{"compound": "FeCoPtNi", "space_group": "Pm", "method": "PET-OMat-S (machine-learned potential)", "G_Hill [GPa]": 65.39, "aggregate Young's modulus Y (VRH) [GPa]": 174.0, "Voigt-Reuss-Hill Poisson ratio ν_VRH": 0.330, "speed of sound (longitudinal, polycrystalline) [km s⁻¹]": 4.576, "transverse elastic wave velocity in the polycrystal [km s⁻¹]": 2.303, "elastic-constant Debye temperature T_D [K]": 332.1}
{"compound": "RhAl", "space_group": "Pm-3m", "system": "on the lattice of NiAl", "method": "MACE-MPA-0 (machine-learned potential)", "G_Hill [GPa]": 167.5, "aggregate Young's modulus Y (VRH) [GPa]": 431.9, "elastic stiffness coefficient c11 [GPa]": 548.4, "elastic stiffness coefficient c12 [GPa]": 238.4, "elastic stiffness coefficient c44 [GPa]": 176.3, "Voigt-Reuss-Hill Poisson ratio ν_VRH": 0.289}
{"compound": "HfSe2", "space_group": "P63/mmc", "method": "optB88-vdW", "G_Hill [GPa]": 17.00, "aggregate Young's modulus Y (VRH) [GPa]": 44.23, "relative energy (octahedral 1T polymorph taken as zero) [meV atom⁻¹]": 191.2}
{"compound": "Hf3InN4", "space_group": "Pm-3m", "method": "GGA-PBE", "G_Hill [GPa]": 110.9, "aggregate Young's modulus Y (VRH) [GPa]": 285.9, "elastic stiffness coefficient c11 [GPa]": 442.0, "elastic stiffness coefficient c12 [GPa]": 118.3, "elastic stiffness coefficient c44 [GPa]": 85.70, "Voigt-Reuss-Hill Poisson ratio ν_VRH": 0.289}
{"compound": "Mg6As3P", "space_group": "R-3m", "method": "PET-MAD-S 1.6 (machine-learned potential)", "G_Hill [GPa]": 39.26, "aggregate Young's modulus Y (VRH) [GPa]": 95.21, "elastic stiffness coefficient c11 [GPa]": 103.9, "elastic stiffness coefficient c12 [GPa]": 30.18, "elastic stiffness coefficient c13 [GPa]": 27.94, "elastic stiffness coefficient c33 [GPa]": 117.4}
{"compound": "Al3PBiSb", "space_group": "P3m1", "method": "GGA-PBE", "G_Hill [GPa]": 27.19, "aggregate Young's modulus Y (VRH) [GPa]": 69.41, "elastic stiffness coefficient c11 [GPa]": 89.50, "elastic stiffness coefficient c12 [GPa]": 36.93, "elastic stiffness coefficient c13 [GPa]": 26.53, "elastic stiffness coefficient c33 [GPa]": 107.2}
{"compound": "Cd4Mg2S3Se3", "space_group": "P-3m1", "method": "MACE-MPA-0 (machine-learned potential)", "G_Hill [GPa]": 27.93, "aggregate Young's modulus Y (VRH) [GPa]": 73.06, "elastic stiffness coefficient c11 [GPa]": 102.4, "elastic stiffness coefficient c12 [GPa]": 44.73, "elastic stiffness coefficient c13 [GPa]": 42.94, "elastic stiffness coefficient c33 [GPa]": 104.0}
{"compound": "cubic dipotassium hexabromorhenate", "space_group": "Fm-3m", "method": "PET-OMat-S (machine-learned potential)", "remark": "not the ground state", "G_Hill [GPa]": 4.65, "aggregate Young's modulus Y (VRH) [GPa]": 12.27, "elastic stiffness coefficient c11 [GPa]": 15.92, "elastic stiffness coefficient c12 [GPa]": 9.06, "elastic stiffness coefficient c44 [GPa]": 5.70, "Voigt-Reuss-Hill Poisson ratio ν_VRH": 0.320}
{"compound": "Ca3CTe", "space_group": "Pm-3m", "method": "RPBE", "remark": "doubtful", "G_Hill [GPa]": 38.14, "aggregate Young's modulus Y (VRH) [GPa]": 88.90, "elastic stiffness coefficient c11 [GPa]": 97.55, "elastic stiffness coefficient c12 [GPa]": 17.62, "elastic stiffness coefficient c44 [GPa]": 36.98, "Voigt-Reuss-Hill Poisson ratio ν_VRH": 0.165}
{"compound": "ScInN2", "space_group": "R-3m", "method": "PET-OMAD-S (machine-learned potential)", "G_Hill [GPa]": 102.8, "aggregate Young's modulus Y (VRH) [GPa]": 258.6, "elastic stiffness coefficient c11 [GPa]": 353.4, "elastic stiffness coefficient c12 [GPa]": 110.0, "elastic stiffness coefficient c13 [GPa]": 87.65, "elastic stiffness coefficient c33 [GPa]": 328.9}
{"compound": "In4AsSb3", "space_group": "P-4m2", "method": "r²SCAN", "G_Hill [GPa]": 23.40, "aggregate Young's modulus Y (VRH) [GPa]": 60.86, "elastic stiffness coefficient c11 [GPa]": 89.20, "elastic stiffness coefficient c12 [GPa]": 28.00, "elastic stiffness coefficient c13 [GPa]": 39.28, "elastic stiffness coefficient c33 [GPa]": 66.85}
{"compound": "GaAlPSb", "space_group": "R3m", "method": "GGA-PBE", "G_Hill [GPa]": 36.90, "aggregate Young's modulus Y (VRH) [GPa]": 92.01, "elastic stiffness coefficient c11 [GPa]": 116.4, "elastic stiffness coefficient c12 [GPa]": 35.50, "elastic stiffness coefficient c13 [GPa]": 28.65}
{"compound": "CoPt5GeSi5", "space_group": "Pm", "method": "MACE-MPA-0 (machine-learned potential)", "G_Hill [GPa]": 62.13, "aggregate Young's modulus Y (VRH) [GPa]": 168.1}
{"compound": "CoAg", "space_group": "P-6m2", "method": "EAM (force field)", "G_Hill [GPa]": 45.85, "aggregate Young's modulus Y (VRH) [GPa]": 124.3, "elastic stiffness coefficient c11 [GPa]": 226.0, "elastic stiffness coefficient c12 [GPa]": 130.1, "elastic stiffness coefficient c13 [GPa]": 95.93, "elastic stiffness coefficient c33 [GPa]": 202.2}
{"compound": "YFO (YFeO3)", "space_group": "Pm-3m", "method": "SevenNet-0 (machine-learned potential)", "G_Hill [GPa]": 75.68, "aggregate Young's modulus Y (VRH) [GPa]": 197.9, "elastic stiffness coefficient c11 [GPa]": 284.3, "elastic stiffness coefficient c12 [GPa]": 114.8, "elastic stiffness coefficient c44 [GPa]": 70.17, "Voigt-Reuss-Hill Poisson ratio ν_VRH": 0.307}
{"compound": "BaSrNb2O6", "space_group": "Fm-3m", "method": "MACE-MPA-0 (machine-learned potential)", "G_Hill [GPa]": 72.62, "aggregate Young's modulus Y (VRH) [GPa]": 189.6, "elastic stiffness coefficient c11 [GPa]": 308.6, "elastic stiffness coefficient c12 [GPa]": 89.49, "elastic stiffness coefficient c44 [GPa]": 54.83, "Voigt-Reuss-Hill Poisson ratio ν_VRH": 0.306}
{"compound": "Sr2ZrNbO6", "space_group": "P4/mmm", "method": "SevenNet-0 (machine-learned potential)", "G_Hill [GPa]": 69.04, "aggregate Young's modulus Y (VRH) [GPa]": 180.7, "elastic stiffness coefficient c11 [GPa]": 245.1, "elastic stiffness coefficient c12 [GPa]": 142.7, "elastic stiffness coefficient c13 [GPa]": 83.62, "elastic stiffness coefficient c33 [GPa]": 303.8}
{"compound": "YSc2AlN4", "space_group": "R3m", "method": "GGA-PBE", "G_Hill [GPa]": 121.4, "aggregate Young's modulus Y (VRH) [GPa]": 300.8, "elastic stiffness coefficient c11 [GPa]": 363.4, "elastic stiffness coefficient c12 [GPa]": 120.6, "elastic stiffness coefficient c13 [GPa]": 86.78}
{"compound": "AgSr2CBr", "space_group": "P4/mmm", "method": "PET-OMAD-S (machine-learned potential)", "G_Hill [GPa]": 23.94, "aggregate Young's modulus Y (VRH) [GPa]": 61.09}
{"compound": "TaAl", "space_group": "Cmmm", "method": "PET-OMat-S (machine-learned potential)", "remark": "doubtful: it relaxed to a cell whose proportions differ from the given one's by over 8%", "G_Hill [GPa]": 51.38, "aggregate Young's modulus Y (VRH) [GPa]": 138.6, "Voigt-Reuss-Hill Poisson ratio ν_VRH": 0.348, "speed of sound (longitudinal, polycrystalline) [km s⁻¹]": 4.638, "transverse elastic wave velocity in the polycrystal [km s⁻¹]": 2.236, "elastic-constant Debye temperature T_D [K]": 292.2}
{"compound": "Al3Ta3N8", "space_group": "P-6", "method": "SevenNet-l3i5 (machine-learned potential)", "G_Hill [GPa]": 34.35, "aggregate Young's modulus Y (VRH) [GPa]": 94.68, "elastic stiffness coefficient c11 [GPa]": 159.6, "elastic stiffness coefficient c12 [GPa]": 112.0, "elastic stiffness coefficient c13 [GPa]": 98.20, "elastic stiffness coefficient c33 [GPa]": 244.5}
{"compound": "CoPd3Cu2Sn6", "space_group": "P-3m1", "method": "MACE-MPA-0 (machine-learned potential)", "G_Hill [GPa]": 27.40, "aggregate Young's modulus Y (VRH) [GPa]": 74.53, "elastic stiffness coefficient c11 [GPa]": 113.4, "elastic stiffness coefficient c12 [GPa]": 84.09, "elastic stiffness coefficient c13 [GPa]": 64.02, "elastic stiffness coefficient c33 [GPa]": 148.6}
{"compound": "Mg2CdZn2O5", "space_group": "Imm2", "method": "GGA-PBEsol", "G_Hill [GPa]": 34.41, "aggregate Young's modulus Y (VRH) [GPa]": 94.59, "Voigt-Reuss-Hill Poisson ratio ν_VRH": 0.374, "speed of sound (longitudinal, polycrystalline) [km s⁻¹]": 5.916, "transverse elastic wave velocity in the polycrystal [km s⁻¹]": 2.651}
{"compound": "ZrGeO4", "space_group": "I-4m2", "method": "rigid-ion Morse (force field)", "remark": "doubtful: it relaxed to a cell whose proportions differ from the given one's by over 8%", "G_Hill [GPa]": 82.69, "aggregate Young's modulus Y (VRH) [GPa]": 220.1, "elastic stiffness coefficient c11 [GPa]": 437.2, "elastic stiffness coefficient c12 [GPa]": 125.2, "elastic stiffness coefficient c13 [GPa]": 143.6, "elastic stiffness coefficient c33 [GPa]": 285.5}